{"compound": "monoclinic NaBiHf₂O₆", "space_group": "C2/m", "system": "Cl substituting for O (2-fold site), 1 in 18", "method": "DFT-HSE06", "calculated maximum bandgap in the neighbourhood of the Fermi energy [eV]": 2.024, "calculated energy separation between the highest filled and lowest empty states [eV]": 1.694, "net spin magnetic moment per cell [μB]": 1, "maximum local spin moment [μB]": 0.182}
{"compound": "hexagonal Sn₂GeSi", "space_group": "P6₃mc", "system": "neutral Ge-on-Si antisite defect, 32-atom cell, from the pure elements", "method": "DFT-HSE06", "remark": "doubtful: it includes the strain energy of another functional's geometry", "E_f [eV]": -0.28}
{"compound": "Pd2Al", "space_group": "I4/mmm", "method": "r²SCAN-L", "density of states within about 0.2 eV of the Fermi energy [states/eV per atom]": 0.361, "⟨vF⟩ [10⁵ m/s]": 7.148}
{"compound": "hexagonal GdPdSb", "space_group": "P6₃mc", "method": "DFT-HSE06", "net magnetization [Bohr magnetons per atom]": 2.34}
{"compound": "rhombohedral Hf₃ZrCo₄", "space_group": "R-3m", "system": "neutral Co-on-Hf antisite defect (site 2 of 2), 32-atom cell", "method": "DFT-r2SCAN", "density of states within about 0.4 eV of the Fermi energy [states/eV per atom]": 0.426, "spin polarization P close to the Fermi level [%]": 62.48, "net spin magnetic moment per cell [μB]": 17.26, "maximum local spin moment [μB]": 2.174}
{"compound": "rhombohedral SrNiSi₂", "space_group": "R-3m", "system": "(10-10) slab, 6.7 Å film", "method": "r²SCAN+rVV10", "remark": "doubtful", "density of states within about 0.2 eV of the Fermi energy [states/eV per atom]": 0.518}
{"compound": "MgY2CoC", "space_group": "P4/mmm", "method": "DFT-HSE06", "E_f [eV/atom]": -0.12}
{"compound": "FeCo2NiPd", "space_group": "P-1", "method": "PBEsol+DMFT", "calculated bandgap energy [eV]": 0.00}
{"compound": "tetragonal Zr₂Pd₉Zn", "space_group": "P4/mmm", "system": "Ag substituting for Pd (site 4 of 4), 1 in 36", "method": "DFT-PBEsol", "unit cell dimension a [angstrom]": 3.947, "c lattice constant [angstrom]": 11.74, "⟨d⟩ from the doped site to its 12 NNs [angstrom]": 2.794, "relative change in volume per atom [%]": 0.279}
{"compound": "monoclinic Pd₅Al₆", "space_group": "C2/m", "system": "Si substituting for Al (12-fold site), 1 in 30", "method": "HISS", "density of states within about 0.4 eV of the Fermi energy [states/eV per atom]": 0.239}
{"compound": "orthorhombic NbRhNi", "space_group": "Amm2", "system": "(100) slab, 9.6 Å film", "method": "DFT-HSE06", "E_vac − EF [eV]": 4.38}
{"compound": "monoclinic cobalt digermanide", "space_group": "C2/m", "system": "(100) slab, 7.2 Å film", "method": "DFT (LDA)", "E_vac − EF [eV]": 4.55}